DFT results

With PBEsol, we obtain for tetragonal Ti₃VMo₄Pd₄ in I4mm a longitudinal acoustic velocity (polycrystalline average) of 5.845 km/s, a polycrystalline transverse sound velocity of 2.993 km/s and a θD^el of 405.5 K.